At the PBEsol level, Si substituting for N (next to 6 In) in YIn3N4 in Pm-3m (1 in 16) shows a density of states within about 0.4 eV of the Fermi level of 0.245 states/eV per atom. According to LDA, the point defect Cu_Li (site 1 of 2) in rhombohedral TiNb3Li4 in R-3m (-1% biaxial strain in the (111) plane, 1/16 doping) has a density of states within about 0.4 eV of the Fermi level of 0.680 states/eV per atom. According to LDA, Fe2P-type Pt2Ge in P-62m has a density of states within about 0.4 eV of the Fermi level of 0.235 states/eV per atom. At the r2SCAN level, the neutral point defect Al_i in S-MgCuAl2 (supercell of 32 atoms) shows a density of states within about 0.4 eV of the Fermi level of 0.239 states/eV per atom. At the PBEsol level, monoclinic PbSiGe2 in Cm shows a density of states within about 0.4 eV of the Fermi level of 0.133 states/eV per atom. According to r2SCAN, monoclinic ZrSn3AsTe7 in Cm (close dopant pair) (remark: doubtful: the cells may differ in a second way, such as a distortion that only some of them made, so their differences needn't come from the stated change) has a density of states within about 0.4 eV of the Fermi level of 0.209 states/eV per atom. At the optB88-vdW level, the point defect Al_Si in fluorite-type CoSi2 in Fm-3m (1 out of 16) shows a density of states within about 0.4 eV of the Fermi level of 0.388 states/eV per atom. At the PBE level, TiP-type ZrAs in P63/mmc shows a density of states within about 0.4 eV of the Fermi level of 0.357 states/eV per atom.